crystal; symmetry; case; method; lattice strain perpendicular to the (0001) planes [%]
ordered In1.5Ga0.5O3; R3; biaxially strained by -1.2% in the (0001) plane; DFT-PBE; 1.122